Q: What does PBEsol give for a (100)-oriented surface of tetragonal CsNa₂CuS₂ (No. 139) (9.9 Å thick film)?
A: The IP is 3.61 eV.